When Sr2CoTeO6 (I4/m) is calculated with PBEsol, the calculated E_gap is 0.00 eV.